With HSE06, we obtain for a pair made of a tungsten-for-indium substitution and the indium vacancy in ZnGaInO₄ (space group P2/m) (Ga and Zn ordered in rows, charge +1, spin 1/2, on the In site with 6 O at a mean 2.19 Å and the In site with 6 O at a mean 2.19 Å, about C1 symmetry, nucleus: In with 6 O at 2.13 to 2.24 Å, 5.06 Å from the atom with the most spin) a quadrupole coupling eQVzz/h of ¹¹⁵In of 161 MHz, a field-gradient asymmetry η of 0.49 and a net spin on the atom (in its Voronoi cell) of 0.000 electrons.

Calculations on Sc on In's site in bixbyite In2O3 (space group Ia-3) (charge +1, spin 1/2, on the In site with 6 O at a mean 2.19 Å, about C1 symmetry, nucleus: In with 5 O at 2.08 to 2.19 Å, 2.52 Å from the atom with the most spin) with PBEsol on HSE06 geometries yield a quadrupole coupling eQVzz/h of ¹¹⁵In of -114 MHz and a net spin on the atom (in its Voronoi cell) of -0.001 electrons.